DFT results

With MACE-MPA-0 (machine-learned potential), we obtain for Cd1 O7 Si2 Sn1 in C2, #5 a formation energy from the elements of -2.34 eV/atom.
Calculations on N2 O1 Ti2 in Cmc2$_{1}$, #36 with DFT-PBE (remark: doubtful) yield a mean NN distance of 1.859 angstrom.
Calculations on ordered Si$_{0.5}$Ge$_{0.5}$O$_{2}$ in Cmmm, #65 with SevenNet-0 (machine-learned potential) yield a volume per atom of 8.9 Å^3/atom.
Calculations on Ba1 O6 Pb1 Sn2 in P4/mmm, #123 (-0.5% strain applied along the [001] axis) with DFT-PBE yield a volume per atom of 14.2 Å^3/atom.
Calculations on Si5 Sn1 in P3m1, #156 (-0.5% isotropic strain within the (0001) plane) with GFN1-xTB (tight binding) yield a volume per atom of 23.2 Å^3/atom.
With DFT-PBEsol, we obtain for ordered PtGe$_{0.25}$Si$_{0.75}$ in Pmn2$_{1}$, #31 (+2.4% isotropic strain within the (010) plane) a unit-cell parameter a of 7.439 angstrom, a b-axis length of 5.816 angstrom, a lattice parameter c of 5.765 angstrom, a mass per unit volume of 12.48 g/cc, a mean NN distance of 2.430 angstrom and a minimum first-shell coordination distance d$_{min}$ of Ge of 2.502 angstrom.
Calculations on Al3 N8 Nb3 in Pm, #6 (same cell size and shape as Al$_{3}$V$_{3}$N$_{8}$) with rev-vdW-DF2 yield a hole effective mass (harmonic mean over directions) of 1.287 m_0.
With DFT (r2SCAN), we obtain for In2 N4 Sc1 Y1 in R$\bar{3}$m, #166 a volume per atom of 12.8 Å^3/atom.
Calculations on WS3 in P4/ncc with DFT-PBEsol yield a formation energy from the elements of -0.33 eV/atom.
Calculations on RuTa3O8 in R-3 with DFT (r2SCAN) yield a formation energy from the elements of -2.43 eV/atom.
Calculations on ThCr2Si2-type BaFe$_{2}$As$_{2}$ (+1.2% isotropic strain within the (001) plane) with DFT-PBEsol yield a strain component in the direction normal to (001) of -1.638 %.
Calculations on α-Si3N4 in P31c with DFT-PBEsol yield an elastic constant C$_{33}$ of 440.8 GPa and an elastic constant C$_{44}$ of 122.7 GPa.
Calculations on S6 Se1 Sn2 Ta1 Te1 V1 in P3m1, #156 (+0.8% isotropic strain within the (0001) plane) with DFT (r2SCAN) (remark: doubtful: it includes the strain energy of another functional's geometry) yield a strain energy of 5.325 meV atom⁻¹.
Calculations on Ge1 Sb2 Te4 in R$\bar{3}$m, #166 (-1.2% isotropic strain within the (0001) plane) with PET-OMat-S (machine-learned potential) yield a strain energy of 0.456 meV atom⁻¹ and a half-trace of the in-plane stress tensor (compression negative) of -0.181 GPa.
With MACE-MPA-0 (machine-learned potential), we obtain for Cu2 O1 Se1 in P$\bar{6}$m2, #187 a volume per atom of 13.1 Å^3/atom.
With PET-OMat-S (machine-learned potential), we obtain for a nanosheet of Pt3 S2 Se6 Sn1 (uniaxial Δa/a$_{0}$ = +1.6%, with a the shortest lattice vector) a strain energy of 2.114 meV atom⁻¹ and a 2D uniaxial stress σ (positive in tension) of 1.033 N/m.
Calculations on Al8 Cu1 Ir2 Pt1 in C222, #21 ([001] axis strained by +2.4%, remaining dimensions unchanged) with RPBE (remark: doubtful: the average over energy may be far from the value at the Fermi level itself, and can even change the other way) yield a density of states within about 0.4 eV of the Fermi energy of 0.433 states/eV per atom.
Calculations on Al1 O6 Sc2 Y1 in Cm, #8 with MACE-MPA-0 (machine-learned potential) yield a wavenumber of the lowest-lying optical phonon at the Brillouin zone centre (negative if imaginary) of 102.6 cm^-1.
Calculations on Ga1 S2 Tl1 in I4/mcm, #140 with DFT (r2SCAN) yield a calculated band gap E$_{g}$ of 1.04 eV. Measurements on Ga1 S2 Tl1 (C2/c) find a band gap of 2.45 eV (direct).
Calculations on ordered YSc$_{0.5}$In$_{0.5}$N$_{2}$ in R3m, #160 with MACE-MPA-0+D3(BJ) (machine-learned potential) yield a volume per atom of 13.2 Å^3/atom.
With rev-vdW-DF2, we obtain for Al2 Pb1 in I4/mmm, #139 (remark: doubtful: it relaxed to a cell whose proportions differ from the given one's by over 8%) a Debye temperature Θ$_{D}$ from the average sound velocity of 103.5 K.
Calculations on Cd3 F8 Sr1 in Pm$\bar{3}$m, #221 (P = 8 GPa) with DFT-PBEsol (remark: without LO-TO splitting) yield a top zone-centre optical mode of 425 cm^-1.
With MACE-MPA-0 (machine-learned potential), we obtain for LaInSc2O6 in R3 a volume per atom of 14.6 Å^3/atom.
With revPBE, we obtain for ScGaN2O8 in P-4 a wavenumber of the lowest-lying optical phonon at the Brillouin zone centre (negative if imaginary) of 47.20 cm^-1.